r²SCAN gives the Pd(Hf) defect in baddeleyite-type HfO2 (net spin 1 μB at charge -1 and 0 μB at charge -2, in a metastable form at charge -1) (remark: a lower electronic state was found; such values missed their lab check) an emission width at 0 K (electron capture at charge -1) of 0.51 eV.